Simulation summary

Within rev-vdW-DF2//r2SCAN+rVV10, the etch step *GaF + HF(g) → *GaF-F + H (on 1 N) (HF splitting its H-F bond) on GaN(10-10), with one F on each top Ga and one H on each top N (0.99 nm² cell) (remark: not checked against measurements; a higher saddle may lie on the way; the saddle covers only a later part of the step) is found to have an activation barrier (from the adsorbed state) of 1.83 eV and a transition-state energy (relative to the separated reactants) of 1.31 eV.

An O atom (bonded to 4 In at 2.10 to 2.27 Å) in amorphous In-Ga-O with In:Ga = 2:1 (melt-quench model no. 7, without defects) was studied in LAK on r2SCAN geometries (remark: such values missed their lab check; a learned potential made the glass), where its quadrupole coupling C_Q of ¹⁷O equals 1.75 MHz.

Within r2SCAN+rVV10, Ba-Nb co-doped m-HfO2 (P21/c), 6.25 cat% Ba and 12.5 cat% Nb (stress-free, Hf26Nb4Ba2O64 SQS supercell, one configuration) (remark: not checked against measurements) is found to have an energy relative to the polar Pca21 phase of -50.7 meV per formula unit.

An added N atom (bonded to 5 Al at 1.84 to 2.23 Å; 5.4 Å into the amorphous Al2O3 from the interface) at an O vacancy with added N (charge -1; 5.4 Å into the amorphous Al2O3 from the interface) in a stack of a-Al2O3 on a-InGa3Zn2O8 was studied in PBEsol ΔSCF on HSE06 geometries (remark: atoms' shifts narrowly missed their lab check; one small model of the interface; includes a wider rearrangement of the stack), where its core-level N 1s binding energy (on a scale that puts the mean O 1s line of the amorphous Al2O3 at 531 eV, calibrated to one measured line of each element) equals 396.36 eV.

Within r2SCAN, a Ga atom (bonded to 4 O; 3.44 Å from the defect) at an O vacancy with one H 2.0 Å away (charge -1; as H on metal; the missing O was bonded to 1 In and 2 Ga; the metals nearest to the vacant site are Ga at 1.5 Å, In at 1.6 Å, Ga at 2.3 Å, Ga at 3.3 Å and Zn at 3.6 Å) in amorphous 1:4:1 indium-gallium-zinc oxide (remark: such values missed their lab check; a learned potential made the glass; metals trap two of the electrons, and in HSE06 such forms are almost never as stable as charge +1; the sign means little, as η is near 1) is found to have a quadrupole coupling C_Q of ⁷¹Ga of 4.4 MHz and a field-gradient asymmetry η of 0.95.

Within rev-vdW-DF2, the reaction Al(N(CH3)2)2(Cp)* → Al(N(CH3)2)2* + (Cp)* on Al/Ru-terminated RuAl(110) (remark: this method missed its lab check) is found to have an energy of the transition state relative to the gas-phase reactant of -3.37 eV.

Within r2SCAN, a Ga atom (bonded to 4 O; 3.59 Å from the defect) at an O vacancy (charge +2; the missing O was bonded to 2 In, 1 Ga and 1 Zn; nearest metals In at 2.3 Å, In at 2.3 Å, Ga at 2.3 Å, Zn at 2.4 Å and Ga at 3.6 Å) in amorphous 3:2:1 indium-gallium-zinc oxide (remark: such values missed their lab check; a learned potential made the glass; includes a lasting rearrangement of the glass; the sign means little, as η is near 1) is found to have a quadrupole coupling C_Q of ⁷¹Ga of -16.4 MHz and a field-gradient asymmetry η of 0.90.

Within TASK, interstitial O near the a-Al2O3/a-SiO2 interface (0.1 Å from interface 2 in a-SiO2, coordinated by 1 Al and 1 O in the +1 charge state and by 3 Al in the -2 charge state) (remark: one site in one model; shallow levels aren't counted) is found to have a stable charge with the Fermi level at the VBM of amorphous Al2O3 of 1 e and a stable charge with the Fermi level at the CBM of amorphous Al2O3 of -2 e.

An O atom (bonded to 2 In and 2 Ga; 3.21 Å from the defect) at an O vacancy (charge 0; the missing O was bonded to 1 In and 3 Zn; nearest metals In at 1.4 Å, Zn at 1.9 Å, Zn at 2.0 Å, Zn at 2.2 Å and Zn at 3.2 Å) in amorphous In-Ga-Zn oxide (In:Ga:Zn = 2:1:3) was studied in r2SCAN (remark: not checked against measurements; a learned potential made the glass; with the core hole its sign may differ), where its initial-state O 1s binding-energy shift (relative to its element's mean in the defect-free film) equals 0.60 eV and its initial-state O 1s binding-energy shift (relative to the same atom without the defect) equals -0.06 eV.

Within PBEsol, the band of the Ti-Cl stretch of Cl bonded to Ti (one mode per cell) at the reacting site before the step TiCl3* → TiCl2* + Cl* (earlier: TiCl4 dissociates at its bond to Cl) on adsorbate-free Rh(111) (cell area 1.0 nm²) (remark: such values missed their lab check in r2SCAN+rVV10) is found to have a harmonic wavenumber of 438 cm-1.

Within ωB97X-D3(BJ), gaseous Fe(CO)4(PF3)⁻ (doublet, anion of: tetracarbonyl(trifluorophosphine)iron) (remark: the ion is at best metastable) is found to have a highest Hirshfeld spin population on one carbonyl ligand of 0.51 and a Hirshfeld spin population on the trifluorophosphine ligand of 0.02.

Within RPBE//rev-vdW-DF2, the reaction cyclo[CH2CH2CHCHCH2CHCHCH]* → cyclo[CH2CH2CHCHCHCHCHCH]* + H* on Al/Cu-terminated η2-CuAl(001) (axes b < c < a) (remark: not checked against measurements) is found to have a reaction energy (each species adsorbed separately) of -0.17 eV.

Within LAK on r2SCAN geometries, an O atom (bonded to 1 Ga and 3 Zn at 1.83 to 2.47 Å) in amorphous Ga-Zn-O with Ga:Zn = 1:2 (melt-quench model no. 4, without defects) (remark: such values missed their lab check; a learned potential made the glass) is found to have a quadrupole coupling C_Q of ¹⁷O of 4.24 MHz.

the reaction MoCp(CO)2(NO)* → MoCp(CO)2* + NO* on Mo(321) precovered with 6.6 CO per nm² (1.67 nm² cell) was studied in RPBE//rev-vdW-DF2 (remark: the saddle has no imaginary mode on a rigid slab; the layer rearranges into a higher form than its reference, and a lower one may exist; the clean surface's value is doubtful), where its energy of the transition state less that on the clean surface, both relative to the gas equals 1.86 eV.

Within r2SCAN on r2SCAN+rVV10 geometries, intact adsorbed EtOH on bare (11-20) face of 4H-SiC (adsorbate coverage of 0.93 per nm²) (remark: at best metastable, as a reacted form is lower) is found to have a shift of the vacuum level by the adsorbate (relative to the adsorbate-free surface) of -0.91 eV.

the reaction SiH3CH3* → CH3* + SiH3* on Si-terminated PtSi(011) (axes b < a < c) precovered with 3.8 CH2CHCH2 per nm² (1.58 nm² cell) was studied in harmonic transition-state theory on r2SCAN+rVV10//rev-vdW-DF2 (remark: the same calculation in rev-vdW-DF2 missed its lab check on clean surfaces' barriers; the barrier may be too high, as the path starts above the reactants' lowest state), where its log10 of the forward rate constant in s⁻¹ (200 °C) equals -13.5, its log10 of the forward rate constant in s⁻¹ (300 °C) equals -9.2, its log10 of the forward rate constant in s⁻¹ (400 °C) equals -6.2, its log10 of the backward rate constant in s⁻¹ (300 °C, per site at unit coverages) equals -12.5 and its log10 of the reaction probability per collision from the gas (300 °C, if the layer doesn't block it) equals -21.3.